First-principles data

Crystal & System & Functional & Remark & Result \\
\hline
bare rutile TiO2(110) & ligand transfer O* + CCl4 → O-CCl3* + Cl*, which hands Cl to a top Ti atom (originally bonded to 5 O), 1.15 nm² cell & RPBE//r2SCAN+rVV10 & not checked against measurements; sensitive to the slab's thickness & E_ads of the reactant prior to reaction (more negative = stronger binding) 0.44 eV \\
H-saturated Si(100)-(2×1) dimer surface, one H per dimer atom & reaction Si-H* + SiPh(OMe)3 → Si-SiPh(OMe)2* + MeOH (ligand exchange on a hydrogen-ended surface), 1.18 nm² surface cell & ωB97M-V//r2SCAN+rVV10 & not checked against measurements & adsorption energy before reaction, E(adsorbed) − E(separated) -0.64 eV; energy of the separated products relative to the separated reactants 0.53 eV; ΔE_rxn from the separated reactants to the adsorbed products, prior to desorption 0.17 eV; desorption energy of the gaseous product 0.35 eV \\
Ge(100)-(2×1), OH + H on every dimer, non-alternating (all OH on the same side of the dimer row) & reaction O-H* + Hf(NEtMe)4 → O-Hf(NEtMe)3* + HNEtMe (first ligand exchange), 1.28 nm² surface cell & HSE06-D3(BJ)//r2SCAN+rVV10 with a ωB97M-V cluster correction & not checked against measurements; crowded by its periodic images & adsorption energy before reaction, E(adsorbed) − E(separated) -1.47 eV \\
α-cristobalite SiO2(101) terminated by 4.9 non-geminal single silanol groups per nm² & reaction O-Si(nPr)(OMe)2* + H2O → O-Si(nPr)(OH)(OMe)* + MeOH (co-reactant's ligand exchange; following O-H* + Si(nPr)(OMe)3 → O-Si(nPr)(OMe)2* + MeOH; the grafted Si is bonded to one O of the surface), 1.63 nm² surface cell & HSE06-D3(BJ)//r2SCAN+rVV10 & not checked against measurements & adsorption energy before reaction, E(adsorbed) − E(separated) -0.71 eV; energy of the separated products relative to the separated reactants 0.14 eV; E(separated products, best site found) − E(separated reactants) -0.03 eV; ΔE_rxn from the separated reactants to the adsorbed products, prior to desorption -0.41 eV; desorption energy of the gaseous product 0.55 eV \\
beta-Si3N4 (0001) surface, 6.0 NH2/nm² + 6.0 NH/nm² & reaction N-H* + SiMe3(NMe2) → N-SiMe2(NMe2)* + CH4 (first ligand exchange), 1.50 nm² surface cell & ωB97M-V//r2SCAN+rVV10 & not checked against measurements & adsorption energy before reaction, E(adsorbed) − E(separated) -0.57 eV; energy of the separated products relative to the separated reactants -1.13 eV; E(separated products, best site found) − E(separated reactants) -1.23 eV; ΔE_rxn from the separated reactants to the adsorbed products, prior to desorption -1.18 eV; desorption energy of the gaseous product 0.05 eV \\
otherwise H-covered 4H-SiC(000-1) & reaction SiH4(g) → SiH3* + H* (dissociative adsorption) at two neighbouring top atoms (bare C and bare C), 0.98 nm² cell & HSE06-D3(BJ)//r2SCAN+rVV10 & not checked against measurements & adsorption energy before reaction, E(adsorbed) − E(separated) -0.37 eV; reaction energy relative to the separated reactants -4.70 eV \\
TiN(100) clean surface & reaction ZnEt2 → ZnEt* + Et* (dissociative adsorption), 1.16 nm² surface cell & r2SCAN+rVV10 & not checked against measurements & adsorption energy before reaction, E(adsorbed) − E(separated) -1.27 eV; reaction energy relative to the separated reactants -0.72 eV \\
ZnF2(110) facet & ligand transfer F* + Si(CH3)4 → CH3* + SiF(CH3)3, which hands CH3 to a top Zn atom (originally bonded to 5 F), 1.65 nm² surface cell & ωB97M-V//r2SCAN+rVV10 & not checked against measurements & E_ads of the reactant prior to reaction (more negative = stronger binding) -0.91 eV; ΔE (separated reactants → separated products) 0.59 eV; ΔE_rxn (separated reactants → adsorbed products, before desorption) -0.49 eV; product desorption energy 1.09 eV \\